Simulation summary

tetragonal boron (B) [P4$_{2}$/nnm] by r2SCAN meta-GGA → interband ε2 (3 eV) 4.8, interband ε2 (5 eV) 2.8